{"formula": "tetragonal HfGeO4", "sg": "P-42_1m, tetragonal", "xc": "DFT-r2SCAN", "volumetric mass density [g/cm^3]": 7.997, "average nearest-neighbor distance [Å]": 1.928, "unit cell dimension a [Å]": 4.618, "c-axis lattice parameter [Å]": 6.137, "avg. NN distance at the Hf site (6 neighbors) [Å]": 2.073}
{"formula": "YTl2BiSe4", "sg": "P2/m", "xc": "DFT-r2SCAN", "volumetric mass density [g/cm^3]": 7.139, "average nearest-neighbor distance [Å]": 3.003, "unit cell dimension a [Å]": 7.341, "cell length b [Å]": 4.218, "c-axis lattice parameter [Å]": 8.056, "lattice parameter β (conventional cell) [deg]": 107.6}
{"formula": "trigonal TiCu2As2", "sg": "P-3m1, trigonal", "xc": "DFT-r2SCAN", "volumetric mass density [g/cm^3]": 6.763, "average nearest-neighbor distance [Å]": 2.440, "unit cell dimension a [Å]": 3.835, "c-axis lattice parameter [Å]": 6.261, "avg. NN distance at the Ti site (6 neighbors) [Å]": 2.648}
{"formula": "orthorhombic CuMgTe2", "sg": "Amm2, orthorhombic", "xc": "DFT-PBEsol", "volumetric mass density [g/cm^3]": 6.045, "average nearest-neighbor distance [Å]": 2.737, "unit cell dimension a [Å]": 5.087, "cell length b [Å]": 5.452, "c-axis lattice parameter [Å]": 6.795, "avg. NN distance at the Cu site (7 neighbors) [Å]": 2.846}
{"formula": "tetragonal Cu2RhSc", "sg": "P4/mmm, tetragonal", "xc": "DFT-r2SCAN", "volumetric mass density [g/cm^3]": 8.188, "average nearest-neighbor distance [Å]": 2.626, "unit cell dimension a [Å]": 3.713, "c-axis lattice parameter [Å]": 4.044, "avg. NN distance at the Cu site (12 neighbors) [Å]": 2.705}
{"formula": "hexagonal GaCuPt", "sg": "P6_3/mmc, hexagonal", "xc": "DFT-r2SCAN", "volumetric mass density [g/cm^3]": 13.33, "average nearest-neighbor distance [Å]": 2.511, "unit cell dimension a [Å]": 4.166, "c-axis lattice parameter [Å]": 5.443, "avg. NN distance at the Cu site (3 neighbors) [Å]": 2.405}
{"formula": "tetragonal GaTa8", "sg": "I4/mmm, tetragonal", "xc": "DFT-r2SCAN", "volumetric mass density [g/cm^3]": 15.78, "average nearest-neighbor distance [Å]": 2.832, "unit cell dimension a [Å]": 9.644, "c-axis lattice parameter [Å]": 3.433, "avg. NN distance at the Ga site (8 neighbors) [Å]": 2.827}
{"formula": "monoclinic RhIn2Cu3O6", "sg": "C2/m, monoclinic", "xc": "DFT-PBEsol", "volumetric mass density [g/cm^3]": 6.613, "average nearest-neighbor distance [Å]": 1.902, "unit cell dimension a [Å]": 5.605, "cell length b [Å]": 9.729, "c-axis lattice parameter [Å]": 6.016, "lattice parameter β (conventional cell) [deg]": 108.6}
{"formula": "tetragonal Al5AgCu4", "sg": "P4/mmm, tetragonal", "xc": "DFT-r2SCAN", "volumetric mass density [g/cm^3]": 6.006, "average nearest-neighbor distance [Å]": 2.603, "unit cell dimension a [Å]": 2.816, "c-axis lattice parameter [Å]": 17.33, "avg. NN distance at the Cu site (8 neighbors) [Å]": 2.582}
{"formula": "tetragonal AgHI2", "sg": "I4/mcm, tetragonal", "xc": "DFT-r2SCAN", "volumetric mass density [g/cm^3]": 5.728, "average nearest-neighbor distance [Å]": 2.259, "unit cell dimension a [Å]": 7.560, "c-axis lattice parameter [Å]": 7.359, "avg. NN distance at the Ag site (8 neighbors) [Å]": 3.335}
{"formula": "hexagonal NiSi", "sg": "P6_3/mmc, hexagonal", "xc": "DFT-r2SCAN", "volumetric mass density [g/cm^3]": 4.780, "average nearest-neighbor distance [Å]": 2.228, "unit cell dimension a [Å]": 3.953, "c-axis lattice parameter [Å]": 4.457, "d_min(Ni–any atom) [Å]": 2.228, "lab value": "NiSi (orthorhombic, Pnma): density 5.97 g/cm³ (calculated from X-ray lattice constants)"}
{"formula": "monoclinic CuMgF4", "sg": "P2_1/c, monoclinic", "xc": "DFT-r2SCAN", "volumetric mass density [g/cm^3]": 4.087, "cell length b [Å]": 4.607, "c-axis lattice parameter [Å]": 5.681, "lattice parameter β (conventional cell) [deg]": 110.7}